DFT results

At the r²SCAN+rVV10 level, Pd3Tl2S2 (R-3m) shows a net magnetization of 0.0 μB/atom. At the r²SCAN level, Th$_2$(CN$_2$)N$_2$ (P-3m1) shows a net magnetization of 0.0 μB/atom. According to HSE06, on the structure from r²SCAN, of the electrons alone, at long wavelengths, BiTaOF$_6$ (P2$_1$) has a Δn (HSE06) of 0.112 and a refractive index from the HSE06 hybrid functional of 1.617. According to r²SCAN, NaCuSb (F-43m) has a ρ$_{calc}$ of 5.46 g cm⁻³, an energy relative to the most stable decomposition products of 161 meV atom⁻¹, a cohesive energy of 2.65 eV atom⁻¹ and a DOS at E$_F$ of 0.51 per eV per atom. At the Boltzmann transport with scattering in proportion to the density of states (r²SCAN's bands fitted to HSE06's, with spin-orbit coupling) level, Cs$_2$Ni$_3$S$_4$ (P6$_3$/mmc) (temperature: 600, bands: hse06, doping: 21) shows a thermopower at 600 K for electron doping of 10²¹ cm⁻³ in the DOS scattering model of -102 uV/K and a p-type Seebeck coefficient S (p = 10²¹ cm⁻³, T = 600 K, τ⁻¹ ∝ DOS) of 91 uV/K. At the r²SCAN+rVV10 level, NaBi (P4/mmm) shows a net magnetization of 0.0 μB/atom. At the r²SCAN+rVV10, from the optical spectrum level, ThSbN (P4/nmm) shows a plasma frequency of the Drude term of 5.59 eV. According to r²SCAN+rVV10, Na$_2$BeI$_4$ (Pnma) has a heat of formation of -1.1 eV atom⁻¹. According to a learned potential, on a structure that the potential relaxed and DFT didn't, NaScRhH$_6$ (F-43m) has a MLIP-relaxed volume (no DFT relaxation) of 8.42 Å^3/atom, a formation energy from a machine-learning potential on its own relaxed structure without DFT relaxation of -0.360 eV atom⁻¹ and a ML-potential decomposition energy (negative if stable, structure relaxed by the potential and not by DFT) of 71 meV atom⁻¹. At the r²SCAN, for the best-conducting or the mean polarisation level, YPd (Pm-3m) (remark: above a zero of ε1 at 2.78 eV that is too damped to count) shows a first plasmon energy E$_p$ (best-conducting or mean polarisation) of 11.13 eV. According to r²SCAN, Ba$_2$Tl$_3$Al (P3m1) has a ρ$_{calc}$ of 7.66 g cm⁻³, an energy relative to the most stable decomposition products of 50 meV atom⁻¹, a cohesive energy of 2.74 eV atom⁻¹ and a DOS at E$_F$ of 0.08 per eV per atom. At the r²SCAN+rVV10 level, Hg$_9$O (R-3m) shows a heat of formation of -0.1 eV atom⁻¹. According to r²SCAN+rVV10, RbCuBr2 (P42/m) has a volume of 38 Å^3/atom. According to r²SCAN, PaSe (C2/m) has a calculated band gap E$_g$ of 0.0 eV. At the r²SCAN+rVV10 level, Cs$_2$TeO$_3$ (cesium tellurite) (P321) shows a ρ$_{calc}$ of 4.76 g cm⁻³, an energy relative to the most stable decomposition products of -113 meV atom⁻¹ and a cohesive energy of 3.77 eV atom⁻¹. According to a learned potential, harmonic, on a structure that the potential relaxed and DFT didn't, NiCoF$_4$ (Cmmm) has a lowest zone-center optical phonon frequency (MLIP, imaginary shown as negative) of 66 cm-1, a maximum phonon frequency at Γ from a machine-learned interatomic potential (no NAC) of 538 cm-1, a MLIP-predicted frequency of the softest cell-doubling mode (negative for an unstable mode) of 78 cm-1, a MLIP minimum phonon frequency ω$_{min}$ (negative if imaginary, otherwise 0) of 0 cm-1, a highest phonon frequency from a machine-learned interatomic potential of 542 cm-1 and a mean phonon frequency ⟨ω⟩ (MLIP) of 287 cm-1.